Computed values

GeSi5N8 (I-4), neutral Si vacancy (site 2 of 2), 28-atom cell / SCAN / net spin moment of the cell 4 μB / largest spin moment on one atom 0.261 μB
GeCr2SiTe6 (R3), Sn substituting for Cr (site 1 of 2), 1 in 6 / SCAN (remark: doubtful: the moment doesn't fit the electron count, so bands are partly filled on this k-mesh) / net spin moment of the cell 14.79 μB / largest spin moment on one atom 3.320 μB
hexagonal-diamond Ge (P63/mmc), neutral Ge interstitial, 48-atom cell / r2SCAN (remark: doubtful) / net spin moment of the cell 0.318 μB / largest spin moment on one atom 0.050 μB
aluminum arsenide, neutral antisite Al on the As sublattice (AlAs), calculated in a cell of 32 atoms / optB88-vdW (remark: doubtful) / net spin moment of the cell 1.974 μB
ordered Ge1.5Si1.5N4 (#5), Ga-on-Si substitution (GaSi) (site 2 of 2), 1-in-6 replacement / PBE / net spin moment of the cell 1 μB / largest spin moment on one atom 0.116 μB
LaCuOTe (P4/nmm), neutral H interstitial, 32-atom cell / PBE / net spin moment of the cell 1 μB / largest spin moment on one atom 0.143 μB
Al2PCl2Br (#10), Zr-on-Al substitution (ZrAl) (next to 2 Br, 1 Cl and 1 P), 1-in-8 replacement / PBE+D3(BJ) / net spin moment of the cell 1 μB / largest spin moment on one atom 0.388 μB
PbMgI4 (#164), neutral missing Mg atom (VMg), calculated in a cell of 24 atoms / PBE+D3(BJ) (remark: doubtful: the moment doesn't fit the electron count, so bands are partly filled on this k-mesh) / net spin moment of the cell 1.875 μB / largest spin moment on one atom 0.169 μB